a free-standing (110) film of 8 cation layers cut from polar orthorhombic (Pca21) HfO2, polar axis c, with 1 × (O replaced by 2 Cl) on each face per 36 Å² cell by r2SCAN+rVV10 (remark: not checked against measurements) -> surface stress along the cell's 5.04 Å edge (positive if tensile) -1.80 N/m, surface stress perpendicular to the cell's 5.04 Å edge (positive if tensile) 0.08 N/m, magnitude of the shear surface stress along the cell's 5.04 Å edge 0.01 N/m
W on Mo's site beside a vacancy of Te in free-standing monolayer 2H-MoTe2 by HSE (remark: such sites, shapes and spins missed their lab check) -> distance from the W atom to its nearest neighbour, Te (charge -1) 2.68 Å, Bader charge of the W atom (charge -1) 0.59 e
gaseous C15H30N3S6Sb (SMILES CCN(CC)C(=S)[S][Sb]([S]C(=S)N(CC)CC)[S]C(=S)N(CC)CC), from the crystal with space group P21/c, 4 formula units per primitive cell, an ordered model of a disordered crystal by rev-vdW-DF2 -> dipole moment 3.79 D, mean Sb-S bond length 2.634 Å
tetragonal SnO, point defect Ag_Sn by DD-RSH-CAM -> distance from the Ag atom to its nearest neighbour, O (charge -1) 2.52 Å, displacement of the Ag atom from the lattice site (charge -1) 0.34 Å
(3 NH₂ + 1 NH₃) per 4 top Al atoms on AlN(0001), HfCl4 adsorbed, simulation cell cross-section 1.00 nm² by r2SCAN+rVV10 (remark: the polar slab has an unscreened field) -> change in the cell's dipole moment on adsorption (positive if its positive end points outward) -1.56 e Å, zero-point correction to the adsorption energy 0.11 eV, harmonic entropy of adsorption (250 °C, 1 bar) -210 J/(mol K)
oxidation of the Si–Sn linkage in the SiGeSn model compound SiH₃–SnH₃ with AcOOH in H2O, 3 additional explicit water molecules, 1 M etchant, single-step oxidation by ωB97M-V/C-PCM//B3LYP-D4 (remark: this method missed its lab check; the change with temperature is unreliable) -> log10 of the Eyring rate per bond in s⁻¹ (80 °C, 1 mol/L of etchant) -6.0
Be-substituted polar orthorhombic Hf₀.₅Zr₀.₅O₂ with Be on 3.12% of cation sites and 1.56% of the O sites vacant to compensate it, (001) film, +2% biaxial strain, one Zr₁₆Hf₁₅BeO₆₃ SQS by GGA-PBEsol (remark: not checked against measurements) -> mean static permittivity (at fixed strain) 26.4, static permittivity normal to the film (at fixed strain) 26.9, mean optical permittivity 5.21, static permittivity along the long axis a (at fixed strain) 22.0, static permittivity along b (at fixed strain) 30.1, static permittivity along the polar axis c (at fixed strain) 26.9
Al₀.₆₇Sc₀.₃₃N with 12.5% cation-site Lu doping in the layered-hexagonal (h-BN-type) phase, layers held planar, σ = 0, single SQS configuration, Al₂₆Sc₁₆Lu₆N₄₈ by GGA-PBEsol (remark: not checked against measurements) -> lattice constant a 3.501 Å, lattice constant c 4.374 Å
the reaction CH3C(CH2)OH* → CH3C(CH)OH* + H* on Si-terminated MnP-type RhSi(011) (axes b < a < c) by optB88-vdW//rev-vdW-DF2 (remark: not checked against measurements) -> reaction energy (each species adsorbed separately) -0.05 eV
adlayer of MeCp on Al/Sc-terminated Al3Sc(111), cell cross-section 1.16 nm^2 by rev-vdW-DF2 (remark: a forced packing, past saturation) -> work function (4.3 per nm²) 3.98 eV, mean Bader charge per adsorbate (4.3 per nm²) -0.67 e
gaseous EtCOMe, name: 2-butanone by ωB97M-V//ωB97X-D3(BJ) -> O 2p share of the orbital emptied by vertical ionization 69 %, C 2p share of the orbital emptied by vertical ionization 25 %, root-mean-square radius of the orbital emptied by vertical ionization 1.4 Å
clean (110) surface of RuAl, Cl atom (in Cl2Sn; bonded to Sn, and to Ru of the surface) of reacted SnCl4 (split into Cl2Sn (on Ru) and 2 × Cl (on Al and Ru)), surface coverage 1.00 nm⁻² by r2SCAN ΔSCF on r2SCAN+rVV10 geometries (remark: its lab check passed, but had no case like this; other products may be lower) -> core-level Cl 2p3/2 binding energy (from the Fermi level, calibrated to one measured line) 198.31 eV
the first transition state in the aqueous cleavage of the Si-O bond of Si(CH3)2(CH2OC(O)(C(CH3)(=CH2)))-OCH2CH3 by acid hydrolysis with H3O⁺, 3 further explicit waters, etchant at 1 mol/L, associative path; at this point: Si-O forms and H transfer by B3LYP-D4/C-PCM -> Si-O distance (bond to the leaving group) 1.816 Å, magnitude of the imaginary frequency 74 cm-1, Si-O distance (forming bond) 2.479 Å, angle between the forming bond and the bond to the leaving group 177 degrees
the gas-phase dissociative ionization e⁻ + Se(NH2)(OiPr) → Se(OiPr)⁺ + NH2 + 2 e⁻ by ωB97M-V//ωB97X-D3(BJ) (remark: not checked against measurements) -> thermochemical threshold energy at 0 K 10.94 eV
dissociation of adsorbed CH₃CHC into adsorbed CH₂CHC and H on Ru(10-15) by rev-vdW-DF2 (remark: not checked against measurements) -> reaction energy (each species adsorbed separately) -0.57 eV
a-InGaZnO₄, Ga atom (bonded to 4 O; 3.54 Å from the defect) at an O vacancy holding two H (charge +2; as one H on metal and a hydroxyl; the missing O was bonded to 2 Ga and 1 Zn; nearest metals Ga at 1.8 Å, Ga at 1.9 Å, Zn at 2.5 Å, Zn at 3.9 Å and Ga at 3.9 Å) by r²SCAN (remark: not checked against measurements; a learned potential made the glass; without the cell's charged background, about 0.2 eV higher per unit of positive charge; with the core hole its sign may differ) -> initial-state Ga 1s binding-energy shift (relative to its element's mean in the defect-free film) 0.02 eV, initial-state Ga 1s binding-energy shift (relative to the same atom without the defect) 0.04 eV
CCHCH2CCCHCHC adsorbed on Ir(111) by RPBE//rev-vdW-DF2 (remark: the same calculation in rev-vdW-DF2 missed its lab check) -> formation energy (against CH4(g) and H2(g)) 9.95 eV
sphalerite-structure AlN:Er (8.33 at.% of cations), σ = 0, single SQS configuration, Al₄₄Er₄N₄₈ by HSE06 on r2SCAN+rVV10 geometries (remark: not checked against measurements; 4f levels left out) -> highest filled level relative to the wurtzite phase's (aligned at the anions) -0.14 eV, lowest empty level relative to the wurtzite phase's (aligned at the anions) -0.91 eV
bare (111) face of copper, (diisopropylamino)silane adsorbed on a full inhibitor layer of aniline (bound by aniline → C6H6N* + ½ H2; 5.4 per nm²), simulation cell cross-section 1.48 nm² by transition-state theory on optB88-vdW//r2SCAN+rVV10 (remark: not checked against measurements; with estimated vibrations) -> log10 of the rate constant of molecular desorption in s⁻¹ (150 °C) 12.0
initially bare GaAs(110) surface at HF coverage of 0.7 nm⁻², 1.35 nm^2 surface supercell by r2SCAN+rVV10 -> mean Bader charge before the modification (surface Ga bonded to 1 F of the added atoms) 0.68 e, mean Bader charge after the modification (surface Ga bonded to 1 F of the added atoms) 1.14 e, mean length of the intact back bonds to As before the modification (surface Ga bonded to 1 F of the added atoms) 2.416 Å, mean length of the intact back bonds to As after the modification (surface Ga bonded to 1 F of the added atoms) 2.468 Å
aqueous half-reaction [Cu(C3H6NO3)(H2O)4]⁺ + e⁻ ⇌ [Cu(C3H6NO3)(H2O)2] + 2 H2O, ligand, in any protonation state: L-serinate by PBE0-D3(BJ)/SMD//B3LYP-D4 with no outer waters and a literature proton hydration energy (remark: the same calculation in ωB97M-V/SMD missed its lab check; the method's mean absolute error on like measurements is 0.38 V; a structure keeps a stray imaginary mode) -> standard reduction potential vs SHE 0.02 V
substrate-free ZrO₂ film with a thickness of 2 cation layers, cut parallel to the (111) plane of the polar Pca21 crystal, polar axis along c, 1×2 cell, 1 O²⁻ moved from the negative to the positive face per 92 Å² cell, face polarity as cut by r2SCAN+rVV10 (remark: not checked against measurements; the film left that phase as it relaxed, and what it became depends on the search) -> excess energy per surface area (mean of both faces, relative to the crystal) 1.321 J/m², energy relative to the bulk monoclinic (P21/c) phase 977.9 meV per cation, energy change from the bare film (per pair of charges put on the faces, negative if favorable) -1.501 eV, vacuum level at the polarization's positive face minus that at its negative face 0.04 eV
Si(100)-(2×1), with one H on each dimer atom, C atom (in C5H9O2; bonded to H and 2 C) of reacted acetylacetone (enol) (turned into C5H9O2 (with H from the slab, on Si)), coverage 0.85 per nm² by r2SCAN+rVV10 (remark: other products may be lower) -> bond length C-H 1.08 Å, shortest bond length C-C 1.34 Å, longest bond length C-C 1.50 Å, height above the adsorbate-free surface's top heavy atom 2.4 Å
bare alpha-Al₂O₃ (0001), C atom (in C4H10Ga; bonded to 3 H and C; C-C 1.53 Å) of reacted GaEt3 (split into C4H10Ga (on Al and O) and C2H5 (on Al)), surface coverage 0.73 nm⁻² by HSE06 ΔSCF on r2SCAN+rVV10 geometries (remark: not checked against measurements; other products may be lower) -> core-level C 1s binding-energy shift (relative to C bonded to 3 H and C in gaseous GaEt3) 0.65 eV
Pt3Sb in I4/mmm, r2SCAN structure by r2SCAN + SOC -> product ρλ of resistivity and mean free path (constant mean free path, along a) 44.3 ×10⁻¹⁶ Ω m², product ρλ of resistivity and mean free path (constant mean free path, along c) 155 ×10⁻¹⁶ Ω m², product ρλ of resistivity and mean free path (constant mean free path, from the conductivity's mean over directions) 58.1 ×10⁻¹⁶ Ω m²
gas-phase electron-impact dissociative ionization HfCl₃(NC₄H₈) + e⁻ → NC₄H₈⁺ (rearranged) + HfCl₃ + 2e⁻, ligand: pyrrolidino by PBE0-D3(BJ)//ωB97X-D3(BJ) (remark: not checked against measurements) -> thermochemical threshold energy at 0 K 9.37 eV
single germanium vacancy near the boundary between SiO₂ and (001) Si₀.₇₅Ge₀.₂₅ pseudomorphically strained to silicon, 2.1 Å into Si₀.₇₅Ge₀.₂₅ from interface no. 1, site having 1 Ge and 3 Si atoms as bonding partners by HSE (remark: one site in one model; one charge is only metastable; the defect moves or rebonds away from this site; includes a wider rearrangement of the stack; this method missed its lab check; includes rebonding) -> vertical level above valence band of Si0.75Ge0.25 (charge +1 to 0) 0.55 eV, relaxation energy after the vertical transition (charge +1 to 0) 0.77 eV, mass-weighted displacement ΔQ between the charge states (+1/0) 15.0 amu^½ Å
Sb-doped 4H-SiC (P6₃mc, 3.0×10²¹ cm⁻³, 6.25% of C sites substituted), ordered array of neutral impurities on hexagonal (h) sites, 4 nearest-neighbor Si, pure host's r2SCAN lattice, local symmetry 3m, spin-orbit coupling neglected by HSE06 on r2SCAN geometries (remark: not checked against measurements; another form is close in energy, and other methods may prefer it; the valence band edge is ill-defined) -> shift on doping of the lowest level into which the valence band edge splits (majority spin) -0.415 eV, spectral weight of the lowest level into which the valence band edge splits (majority spin) 66 %, shift on doping of the second-lowest level into which the valence band edge splits (majority spin) 1.916 eV, spectral weight of the second-lowest level into which the valence band edge splits (majority spin) 24 %
gas-phase reaction Ru(CO)4(CNMe) → Ru(CO)3(CNMe) + CO, CNMe: methyl isocyanide by ωB97M-V//PBE0-D3(BJ) (remark: this method missed its lab check) -> bond dissociation enthalpy at 298 K 126.5 kJ/mol, Gibbs energy of reaction at 298 K and 1 bar 78 kJ/mol, Gibbs energy of reaction at 500 K and 1 bar 44 kJ/mol, Gibbs energy of reaction at 700 K and 1 bar 10 kJ/mol
amorphous SiO2 of low density, one Cl2 molecule by transition-state theory on r2SCAN on r2SCAN+rVV10 geometries (remark: not checked against measurements; the glass is a bond-switching model; may hold only below about 10^3 Pa; uncertain by an order of magnitude or more; a real film may be far more permeable) -> log10 of the permeability in mol/(m s Pa) (dilute gas, 25 °C, median over 5 cells) -20.4
two-atom system of uncharged K and Te in free space, lowest-energy electronic state found by scalar-relativistic r2SCAN -> energy of the next electron configuration found above the lowest (0.3 Å apart) 0.58 eV, energy of the next electron configuration found above the lowest (0.35 Å apart) 0.82 eV, energy of the next electron configuration found above the lowest (0.4 Å apart) 0.10 eV, energy of the next electron configuration found above the lowest (0.45 Å apart) 0.59 eV, energy of the next electron configuration found above the lowest (0.5 Å apart) 0.78 eV, energy of the next electron configuration found above the lowest (0.6 Å apart) 0.38 eV
MnP-type NiSi, W_Ni-V_Ni associate, in the lowest-energy configuration along its migration path by r²SCAN (remark: a rival form or path lies close; not checked against measurements) -> relaxation volume 4.9 Å³